Crystal, Space group, Method, Result
Hf4Ta2C3As3, C2/c, DFT (r2SCAN), density of states at the Fermi energy including spin-orbit interaction 0.25 per eV per atom
Ca2AuAl, Amm2, DFT (r2SCAN), density of states at the Fermi energy including spin-orbit interaction 0.72 per eV per atom
CaMg4Sn5, P4/mmm, DFT (r2SCAN), density of states at the Fermi energy including spin-orbit interaction 0.45 per eV per atom
TlCuPu2O8, Cmmm, DFT (r2SCAN), density of states at the Fermi energy including spin-orbit interaction 0.13 per eV per atom
LaY2PdPt2Sn3, Amm2, DFT (r2SCAN), density of states at the Fermi energy including spin-orbit interaction 0.31 per eV per atom
Tl2GaCrO6, C2/m, DFT (r2SCAN), density of states at the Fermi energy including spin-orbit interaction 0.02 per eV per atom
Hf3V8Mo, R3m, DFT (r2SCAN), density of states at the Fermi energy including spin-orbit interaction 1.47 per eV per atom
Ti5Sb3, Pnma, DFT (r2SCAN), density of states at the Fermi energy including spin-orbit interaction 0.70 per eV per atom
Ti5Ta5Mo2, C2/m, DFT (r2SCAN), density of states at the Fermi energy including spin-orbit interaction 1.18 per eV per atom
HfZrMoCu, F-43m, DFT (r2SCAN), density of states at the Fermi energy including spin-orbit interaction 0.67 per eV per atom
HfTaNiP, P2_1/m, DFT (r2SCAN), density of states at the Fermi energy including spin-orbit interaction 0.60 per eV per atom; E_coh with spin-orbit coupling 6.25 eV atom⁻¹
HfZnIn, P-6m2, DFT (r2SCAN), density of states at the Fermi energy including spin-orbit interaction 0.32 per eV per atom
MoNiIr, P2_1/m, DFT (r2SCAN), density of states at the Fermi energy including spin-orbit interaction 0.71 per eV per atom
Pd8BiP2, C2/m, DFT (r2SCAN), density of states at the Fermi energy including spin-orbit interaction 0.38 per eV per atom
SrRh4Sn6, I-42m, DFT (r2SCAN), density of states at the Fermi energy including spin-orbit interaction 0.27 per eV per atom
Sr4SbAsN, Cmcm, r2SCAN+rVV10, density of states at the Fermi energy including spin-orbit interaction 0.50 per eV per atom
CaLaAu10, Pmmm, DFT (r2SCAN), density of states at the Fermi energy including spin-orbit interaction 0.42 per eV per atom
Y2Pt3AuSn4, P-4m2, DFT (r2SCAN), density of states at the Fermi energy including spin-orbit interaction 0.37 per eV per atom
FeNi5Sb, P4/mmm, DFT (r2SCAN), density of states at the Fermi energy including spin-orbit interaction 0.61 per eV per atom
CrUS3, Pnma, DFT (r2SCAN), density of states at the Fermi energy including spin-orbit interaction 0.56 per eV per atom
YbCo2Si2, I4/mmm, DFT (r2SCAN), density of states at the Fermi energy including spin-orbit interaction 1.06 per eV per atom
La2PtCu2, C2/m, DFT (r2SCAN), density of states at the Fermi energy including spin-orbit interaction 0.58 per eV per atom; E_coh with spin-orbit coupling 4.69 eV atom⁻¹
MgIr6Si4, P-6m2, DFT (r2SCAN), density of states at the Fermi energy including spin-orbit interaction 0.32 per eV per atom; E_coh with spin-orbit coupling 5.99 eV atom⁻¹
Y2Pd5Au5, C2/m, DFT (r2SCAN), density of states at the Fermi energy including spin-orbit interaction 0.28 per eV per atom